DFT results

Calculations on Cs2SiAs2 in Ibam, orthorhombic with r2SCAN+rVV10 yield a formation enthalpy of -0.63 eV atom⁻¹.